Computed values

crystal; space group; case; theory; remark; result
rearranged OH-terminated amorphous Al2O3 after adsorption of 7.2 HCl/nm²; -; removal of one surface atom as H2O(g), surface area of 1.11 nm² per cell; r2SCAN+rVV10; "not checked against measurements; a rebuilt layer, which a real surface needn't reach; an upper bound; one patch of a glass that a learned potential made"; E_rem, lowest value among the sites found, any ligands sourced from the surface 1.20 eV
hydroxylated m-ZrO2(-111), bridging OH coverage 4.5 nm⁻²; -; "reaction BuPO3H2* → BuPO3H2 at a full inhibitor layer of butylphosphonic acid (bound by BuPO3H2 + OH* → PC4H10O3* + H2O; 4.5 per nm²), A = 1.33 nm² per cell"; rev-vdW-DF2//r2SCAN+rVV10; r2SCAN+rVV10 missed its lab check on layers' densities and losses; reaction energy including product desorption 1.94 eV
the aqueous equilibrium [Hf(OH)2(H2O)6]²⁺ + H3PO4 ⇌ [Hf(HPO4)(H2O)6]²⁺ + 2 H2O; -; ligand, in any protonation state: phosphate; r2SCAN-D4/SMD//B3LYP-D4 with 12 explicit outer waters; not checked against measurements, and ωB97M-V/SMD's mean absolute error on binding constants is 1.8 log units; logarithm of the equilibrium constant (log_10 K) at 25 °C 4.8
N_O substitutional defect in the Mo(110)/m-HfO2(010)/Mo(110) heterostructure; -; d = 1.4 Å from the electrode's outermost plane, interface 1, 2 Hf + 2 Mo coordination, 9.4×10¹³ cm^-2; LAK; "one site in one model; not checked against measurements"; defect formation energy at the electrode Fermi level, referenced to N2 and O2 molecules 2.21 eV
Nb located at the Σ7 (321)[-111] symmetrical tilt grain boundary in body-centred cubic Mo; -; one Mo atom replaced by solute per 0.93 nm² of GB, 2.3 Å from the boundary plane; r2SCAN; this method missed its lab check; solute binding energy relative to a substitutional site in bulk Mo, negative if bound -0.10 eV
clean W(110) vs. amorphous SiO2 with 4.1 OH/nm²; -; "initial uptake of (cyclopentadienyl)trimethoxohafnium after the inhibitor aniline (100 Pa; a full layer wherever it stays), partial pressure of the precursor: 10 Pa"; transition-state theory on r2SCAN+rVV10 (no better than guessing on published processes); "this method missed its lab check on sticking probabilities; first steps on ideal surfaces, not a film's selectivity; one patch of a glass that a learned potential made; the slab has a lower form; this approach missed its lab check on selectivity; uptake on W(110) is rough"; "decadic logarithm of the uptake rate ratio r(W(110))/r(SiO2) at 150 °C -3.1; decadic logarithm of the uptake rate ratio r(W(110))/r(SiO2) at 250 °C -4.7; decadic logarithm of the uptake rate ratio r(W(110))/r(SiO2) at 350 °C -5.2"
adsorbed-state dissociation Al(CH3CH(CH2)CH3)Br2* → AlBr2* + CH3CH(CH2)CH3* on Al3Sc(111) terminated by both Al and Sc; -; -; rev-vdW-DF2; -; "Al-C bond length in the transition state (breaking bond) 2.79 Å; imaginary frequency of the transition state (magnitude, rigid slab) 121 cm^-1; net Bader charge of the adsorbate at the transition state -1.30 e; ZPE correction to the forward barrier -0.01 eV"
gaseous CF3C(O)C(CF3)2; -; -; ωB97M-V//ωB97X-D3(BJ); not checked against measurements; adiabatic ionization potential (cation consists of loosely bound fragments) 7.71 eV
am-HfO2 with a surface OH concentration of 6.7 per nm²; -; Si atom (bonded to 4 Cl, and to 2 O of the surface) of intact adsorbed SiCl4, 0.84 nm⁻² coverage; r2SCAN ΔSCF on r2SCAN+rVV10 geometries; "not checked against measurements; one small patch, and a learned potential made the glass; at best metastable, as a reacted form is lower"; "Si 2p3/2 binding energy shift relative to Si bonded to 4 Cl in gas-phase SiCl4 -2.49 eV; initial-state part of BE(Si 2p3/2) − BE(2p3/2 of Si bonded to 4 Cl in SiCl4 gas) -1.24 eV; screening contribution to the Si 2p3/2 binding energy shift with respect to Si bound to 4 Cl atoms in gaseous SiCl4 -1.25 eV"
Al2O3 on Si(001) with an interfacial SiO2 layer; -; "O atom (bonded to 1 Si at 1.57 Å and 1 Al at 1.71 Å with an angle of 153°; 0.4 Å into the amorphous Al2O3 from the SiO2/Al2O3 interface nearest the channel's upper face) in a stack"; PBEsol ΔSCF on HSE06 geometries; "atoms' shifts narrowly missed their lab check; one small model of the interface; includes this model's interface dipole"; "O 1s binding energy shift with respect to the average peak position within the amorphous SiO2 on the upper surface of the channel -0.41 eV; initial-state part of ΔEB(O 1s) w.r.t. the mean EB of interior sites in the amorphous SiO2 atop the channel -0.49 eV; O 1s CLS, final-state part (ref. mean line inside a-SiO2 on top channel face) 0.08 eV"
hydrogenated amorphous silicon nitride (a-SiN:H, 20 at.% H, Si44N62H26 supercell); -; reaction Si-N + NH3 → Si-NH2 + H-N of one molecule with one Si-N bond, lowest among the bonds of this kind examined; PBE0-D3(BJ) on r2SCAN+rVV10 geometries; "barely checked against measurements; the glass is a bond-switching model; probably about 0.2 eV too low, to judge by coupled cluster on molecules; includes a lasting rearrangement of the glass"; relative TS energy ΔETS (w.r.t. the gas-phase reactant and guest-free glass) 0.09 eV
self-standing CeO2(100) film of 7 cationic layers derived from the bulk Fm-3m fluorite structure; -; uncovered surfaces; r2SCAN+rVV10; not checked against measurements; "effective coordination number in cation layer 1 from the surface, averaged over both faces 5.3; effective coordination number in cation layer 2 from the surface, averaged over both faces 7.5; effective coordination number in cation layer 3 from the surface, averaged over both faces 7.9; effective coordination number in cation layer 4 from the surface, averaged over both faces 7.9"
aqueous Si–N cleavage of the Si(NH2)3-N(SiH3)2 cluster model of SiN_x with water as the reactant and H3PO4 as the promoter; -; 3 additional explicit H₂O, etchant at 1 mol L⁻¹, associative reaction path; LC-ωPBE-D3(BJ)/SMD//B3LYP-D4; "this method missed its lab check; probably overstates the barrier, as another protonated group would leave first; ωB97M-V's Si-N barriers are far below those from measured etch rates"; "Gibbs free energy barrier at 25 °C (largest rise from the reactants or any preceding minimum, including off-path minima) 98.4 kJ/mol; base-10 logarithm of the per-bond Eyring rate in s⁻¹ at 25 °C and an etchant concentration of 1 mol L⁻¹ -4.4"
Ru; P63/mmc; H_i center, energetically preferred site, H with 6 neighboring Ru, referenced to H2 gas; r2SCAN; -; "solution energy E_sol excluding zero-point energy 0.30 eV; heat of solution with zero-point correction 0.34 eV"
gaseous SiF3(hfac); -; name: trifluoro(hexafluoroacetylacetonato)silane; ωB97X-D3(BJ); -; "shortest center-to-ligand Si-F distance 1.569 Å; longest Si–F distance from the central atom to a ligand 1.579 Å; shortest center-to-ligand Si-O distance 1.645 Å; longest Si–O distance from the central atom to a ligand 2.477 Å; smallest F–Si–F valence angle 104 degrees; ∠(F–Si–F)_max 116 degrees"
Sr + In system (two neutral atoms in free space); -; lowest-energy electronic solution found, vs. two non-interacting atoms; scalar-relativistic LDA; not checked against measurements; "E_int at R = 2.2 Å 2.401 eV; E_int at R = 2.4 Å 0.801 eV; E_int at R = 2.6 Å 0.003 eV; E_int at R = 2.8 Å -0.434 eV"
tetragonal (P42/nmc) HfO2 with Y on 6.25% of the cation sites, compensating vacancies on 1.56% of the O sites and uncompensated vacancies on 1.56% of the O sites; -; stress-free, one quasi-random Hf30Y2O62 cell; PBEsol; "the same calculation in r2SCAN+rVV10 missed its lab check; the tetragonal cell is distorted, and is tetragonal only on average"; energy relative to the polar o-phase (Pca2_1) 26.2 meV per formula unit
organosilica glass (SiCOH) with Si:CH3 = 3:2 (model composition Si27C18O45H54); -; one HF molecule, at the migration bottleneck of one glass model, centred 1.93 Å from the nearest atom before gas insertion, tightest contact 2.10 Å from guest H to host H; r2SCAN+rVV10; "not checked against measurements; the glass is a bond-switching model; the gas only turns or shifts at the saddle"; "energy barrier for permeation from the gas phase to the highest saddle point on the most favourable path through the glass -0.23 eV; diffusion activation energy ED (maximum along the most favourable pathway through the glass, measured from the most stable site) 0.30 eV; ΔE_ZPE for the barrier to permeation 0.02 eV"
an isolated pair of neutral Mn and Tc atoms; -; lowest electronic state found, relative to the separate atoms; scalar-relativistic CCSD(T); not checked against measurements; "E_int at R = 0.7 Å 529.7 eV; E_int at R = 0.8 Å 293.1 eV; E_int at R = 0.9 Å 168.1 eV; E_int at R = 1 Å 98.55 eV; E_int at R = 1.1 Å 57.71 eV; E_int at R = 1.3 Å 18.02 eV"
Hf-doped ZnO (P63mc, 6.25% of Zn sites substituted, 2.6×10²¹ cm⁻³); -; without spin-orbit coupling, periodic arrangement of neutral dopant atoms, undoped bulk r2SCAN cell dimensions; HSE06 on r2SCAN geometries; this method missed its lab check; "computed ΔEg (undoped host, same electron density, jellium background) -0.489 eV; absorption-edge blueshift for the pristine host with as many added electrons and a uniform compensating background 2.499 eV; Drude effective mass of the pure host with as many conduction electrons on a homogeneous positive background 0.632 m_0; unscreened Drude plasma energy with the dopants replaced by jellium at the same free-electron density 3.40 eV"
clean Rh(111) surface; -; "surface Rh atom (bonded to 9 Rh, and to Cl of the adsorbate; 0.1 Å above the adsorbate-free surface's top heavy atom; one of 5 alike) beside reacted BCl3 (split into BCl2 (on Rh) and Cl (on Rh)), 1.01 nm⁻² coverage"; PBEsol ΔSCF on r2SCAN+rVV10 geometries; "its lab check passed, but had no case like this; other products may be lower"; "rhodium 3d5/2 electron binding energy below the Fermi level after calibration against a single experimental peak 306.88 eV; ΔEB(Rh 3d5/2) relative to the substrate line -0.34 eV"
reaction AlH3(AsH3)(g) + e⁻ → AlH2(AsH3)⁻(g) + H(g); -; -; B2GP-PLYP-D3(BJ)//ωB97X-D3(BJ); not checked against measurements; thermodynamic threshold (T = 0 K) 2.71 eV
gas-phase dissociation ZrF4(py)⁺ (in loosely held pieces) → ZrF3(py) + F⁺; -; py: pyridine; ωB97M-V//ωB97X-D3(BJ); not checked against measurements; dissociation energy (T = 0 K) 14.11 eV
anatase TiO2 with 3 Sn for Ti in 8 formula units; -; one quasi-random cell, stress-free, space group P2, the ideal anatase cell's axes a ≤ b; PBEsol; the same calculation in r2SCAN+rVV10 missed its lab check; "ω_soft (E ∥ a) 50 cm^-1; soft phonon frequency for polarization along b 50 cm^-1; frequency of the c-polarised soft phonon 291 cm^-1; relative contribution of the soft mode to the lattice dielectric constant along a 0.10; soft-mode share of the b-axis lattice permittivity 0.10; soft-mode fraction of the ionic dielectric constant along c 0.28"
Mo(C6H6)(NH2)* → Mo(C6H6)* + NH2* on the Mo/N-terminated β-Mo2N(001) surface; -; -; r2SCAN+rVV10//rev-vdW-DF2; this method puts whole depositions too far uphill; reaction energy for separately adsorbed reactants and products 0.34 eV
gaseous WCl3(NH2); -; name: amidotrichlorotungsten; ωB97X-D3(BJ); -; "most positive spin population of an individual chlorine atom from Hirshfeld analysis 0.17; Hirshfeld spin on NH2 0.08"
[MoO2F2(H2O)2] dissolved in water; -; distorted octahedral structure, 2S + 1 = 1; ωB97M-V/SMD//B3LYP-D4 with no outer waters; -; "lowest Mo–F Wiberg bond index 0.59; WBI_max(Mo–F) 0.60; Wiberg bond index for Mo–O(oxido) 1.79; lowest Mo–H2O bond order (Wiberg) 0.18; max. WBI(Mo–OH2) 0.20"
amorphous 3:1:1 indium-gallium-zinc oxide; -; "Ga atom (bonded to 4 O; 2.35 Å from the defect) at an O vacancy holding two H (charge +2; as one H on metal and a hydroxyl; the missing O was bonded to 3 In and 1 Ga; nearest metals Ga at 1.7 Å, In at 2.3 Å, In at 2.6 Å, In at 2.9 Å and In at 3.3 Å)"; HSE06 on r2SCAN geometries; "such values missed their lab check; a learned potential made the glass"; ⁷¹Ga quadrupolar coupling constant C_Q 20.2 MHz
pristine TiN(100); -; "reaction Ru(EtCp)2 → C14H17Ru* + H* (by C-H scission, on the surface's metal atoms; Ru(EtCp)2 = bis(ethylcyclopentadienyl)ruthenium) at a full inhibitor layer of hexamethyldisilazane (bound by SiMe3(NHSiMe3) → Si2C6H18N* + ½ H2; 1.7 per nm²), less one molecule per cell,, surface cell area 1.78 nm², p = 10 Pa"; transition-state theory on r2SCAN+rVV10; "not checked against measurements; from a constrained structure, not a true saddle; with estimated vibrations"; "Arrhenius activation energy at 250 °C, relative to the adsorbed state 0.91 eV; log10(A / s⁻¹) for the reaction from the adsorbed state at 250 °C 13.5; base-10 logarithm of the unimolecular rate constant from the adsorbed state in s⁻¹ at 250 °C 4.7; log10 of the fraction of impinging molecules that react at 250 °C -1.9"
PdSi; Pnma; 0.2 at.% Si-rich; PBEsol + transition-state theory with r2SCAN vibrations; "the same calculation in r2SCAN missed its lab check on diffusion in compounds; a lower path may exist"; "activation energy for net-transport (not tracer) diffusion of Pd along the b axis at 300 °C 1.51 eV; lg D of Pd parallel to b at 100 °C, mass-transport diffusivity rather than tracer diffusivity, D in cm² s⁻¹ -25.2; lg D of Pd parallel to b at 300 °C, mass-transport diffusivity rather than tracer diffusivity, D in cm² s⁻¹ -18.6; lg D of Pd parallel to b at 400 °C, mass-transport diffusivity rather than tracer diffusivity, D in cm² s⁻¹ -16.5"
the aqueous cleavage of the Ta-N bond of TaO(OH)2-NHTaO(OH)2 (a cluster model of the oxidised surface of a nitride of Ta) by HF2⁻; -; 3 further explicit waters, etchant at 1 mol/L, a path on which the metal first binds the new group; LC-ωPBE-D3(BJ)/SMD//B3LYP-D4; "this method missed its lab check; the metal has fewer neighbors than in many solids, so may react far more easily than its film; the metal may hold too few waters; ωB97M-V's barriers on metals are below measured ones; forms with a further bridge, which can be much lower, were left out"; "maximum Gibbs energy rise from the reactants or any minimum to a later transition state at 25 °C 53.6 kJ/mol; base-10 logarithm of the per-bond Eyring rate in s⁻¹ at 25 °C and an etchant concentration of 1 mol L⁻¹ 3.4"
clean W(110) surface; -; "reaction Hf(OiPr)4 → Hf(OiPr)3* + OiPr* (Hf(OiPr)4 = tetraisopropoxohafnium) at a full inhibitor layer of acetylacetone (enol) (bound by Hacac → C5H7O2* + ½ H2; 2.7 per nm²), surface cell area 1.48 nm², p = 10 Pa"; transition-state theory on r2SCAN+rVV10; "not checked against measurements; an unconfirmed saddle; the product can fall back, so it assumes a further step that takes 1 s; with estimated vibrations"; "common logarithm of the net per-site reaction rate in s⁻¹ at 150 °C, competition from other reactions ignored -31.1; common logarithm of the net per-site reaction rate in s⁻¹ at 250 °C, competition from other reactions ignored -28.8; common logarithm of the net per-site reaction rate in s⁻¹ at 350 °C, competition from other reactions ignored -27.2"